Computed values

WC gives a (110)-oriented surface of RuV$_8$ (I4/mmm) (12.6-Å-thick slab) a N(E) within ~0.2 eV of E$_F$ of 1.284 states/eV per atom.